compound, space group, case, method, result
ZnGeN2, R-3m, "(10-10) surface, 3.5 Å film", DFT-PBE, mean distance to the nearest neighbour 1.925 Å; distance between the film's outermost nuclei 3.207 Å; shortest distance between two atoms 1.805 Å
Nb2TaN3(010) surface, #8, 7.3 Å thick film, DFT-PBEsol, mean distance to the nearest neighbour 2.127 Å; distance between the film's outermost nuclei 5.709 Å; shortest distance between two atoms 2.027 Å
L10 MnGa, P4/mmm, "(101) surface, 10.9 Å film", DFT-PBE, mean distance to the nearest neighbour 2.634 Å; distance between the film's outermost nuclei 9.115 Å; shortest distance between two atoms 2.625 Å
ZnHg2Cd2Te5(11-20) surface, #160, 4.6 Å thick film, DFT-PBE, mean distance to the nearest neighbour 2.738 Å; distance between the film's outermost nuclei 2.930 Å; shortest distance between two atoms 2.602 Å
TiO2(B), #12, "(001) facet, 18.8 Å thick film", DFT-PBEsol, mean distance to the nearest neighbour 1.850 Å; distance between the film's outermost nuclei 17.13 Å; shortest distance between two atoms 1.762 Å
ReMoS4, #51, "two-dimensional structure, 1 monolayer", PBE+D3(BJ), mean distance to the nearest neighbour 2.391 Å; height between the outermost atoms 3.306 Å; lattice constant a 3.100 Å; lattice constant b 5.490 Å
VMnO4(100) surface, #65, 12.6 Å thick film, DFT-PBEsol, mean distance to the nearest neighbour 1.821 Å; distance between the film's outermost nuclei 12.12 Å; shortest distance between two atoms 1.724 Å
Pd2LaGe2(100) surface, #139, 6.5 Å thick film, DFT-PBEsol, mean distance to the nearest neighbour 2.598 Å; distance between the film's outermost nuclei 4.596 Å; shortest distance between two atoms 2.423 Å